Crystal & Space group & Case & Theory & Result & observed \\
\hline
CBr4 & I-42m & - & DD-r²SCANH+SOC & threshold energy for strong absorption (10 per micrometer) 6.951 eV; reflectivity at 589 nm 7.318 %; refractive index at a wavelength of 589 nm 1.742; k at 589 nm 0.000; refractive index at a wavelength of 193 nm 2.146; k at 193 nm 0.069 & CBr4 (monoclinic, C2/c): refractive index = 1.71 (at 589 nm, least principal value) \\
Ru4CoPtAl6 & P4/mmm & +1% biaxial strain in the (001) plane & r²SCAN & ε_⊥ (normal to the (001) plane) -0.774 % & - \\